First-principles data

SrCd<sub>2</sub>As<sub>2</sub> [P-3m1]
functional: r2SCAN+rVV10 shifted to the HSE06 gap
RI at 589 nm (polarization ⊥ c): 3.79
refractive index n in the crystallographic c direction at λ = 589 nm: 3.65

CoGaAlS<sub>4</sub> [P4<sub>1</sub>22]
functional: r2SCAN shifted to the HSE06 gap
RI at 589 nm (polarization ⊥ c): 2.78
refractive index n in the crystallographic c direction at λ = 589 nm: 2.99

Fr<sub>2</sub>K<sub>5</sub>O<sub>2</sub>Cl<sub>3</sub> [I4/mmm]
functional: r2SCAN+rVV10 shifted to the HSE06 gap
RI at 589 nm (polarization ⊥ c): 1.67
refractive index n in the crystallographic c direction at λ = 589 nm: 1.86

CsCrP2O2Se4S [C2]
functional: r2SCAN+rVV10 shifted to the HSE06 gap
principal refractive index at 589 nm (39° from a): 2.13
589 nm refractive index for polarization 43° off the c-axis: 2.52
refractive index for 589 nm light polarised parallel to the b-axis: 2.76

Sillén-type BaBiO<sub>2</sub>Br [Cmcm]
functional: r2SCAN shifted to the HSE06 gap with spin–orbit coupling
refractive index for 589 nm light polarised parallel to the a-axis: 2.11
refractive index for 589 nm light polarised parallel to the b-axis: 2.01
refractive index n in the crystallographic c direction at λ = 589 nm: 2.16

Sc<sub>2</sub>In<sub>3</sub>PuTe<sub>6</sub> [C2/m]
functional: r2SCAN+rVV10 shifted to the HSE06 gap
refractive index for 589 nm light polarised parallel to the b-axis: 3.94
589 nm refractive index for polarization 40° off the c-axis: 4.12
principal refractive index at 589 nm (22° from a): 4.36

C<sub>18</sub>H<sub>6</sub>Mg<sub>3</sub>O<sub>12</sub> [R-3]
functional: r2SCAN+rVV10 shifted to the HSE06 gap
RI at 589 nm (polarization ⊥ c): 2.04
refractive index n in the crystallographic c direction at λ = 589 nm: 1.56

C<sub>12</sub>H<sub>7</sub>CuN<sub>6</sub>O<sub>2</sub> [P2<sub>1</sub>]
functional: r2SCAN+rVV10 shifted to the HSE06 gap
principal refractive index at 589 nm (50° from a): 2.00
refractive index for 589 nm light polarised parallel to the b-axis: 2.28
589 nm refractive index for polarization 36° off the c-axis: 2.37

CdTi(PO<sub>4</sub>)<sub>2</sub> [C2/m]
functional: r2SCAN shifted to the HSE06 gap
refractive index for 589 nm light polarised parallel to the b-axis: 1.86
589 nm refractive index for polarization 24° off the c-axis: 1.88
principal refractive index at 589 nm (22° from a): 1.95

MnAmTeO<sub>6</sub> [C2/c]
functional: r2SCAN+U shifted to the HSE06 gap
principal refractive index at 589 nm (23° from a): 2.22
589 nm refractive index for polarization 24° off the c-axis: 2.37
refractive index for 589 nm light polarised parallel to the b-axis: 2.42

corundum (Al<sub>2</sub>O<sub>3</sub>)
functional: r2SCAN shifted to the HSE06 gap
RI at 589 nm (polarization ⊥ c): 1.72
refractive index n in the crystallographic c direction at λ = 589 nm: 1.71
measured: refractive index = 1.76 (sapphire, single crystal, at 1000 nm, in the basal plane), refractive index = 1.762 (corundum, single crystal, at 589 nm, along c)

C4H13Na5O16P2 [C2/c]
functional: r2SCAN+rVV10 shifted to the HSE06 gap
n(589 nm) for E ⊥ bc: 1.47
refractive index n in the crystallographic c direction at λ = 589 nm: 1.55
refractive index for 589 nm light polarised parallel to the b-axis: 1.55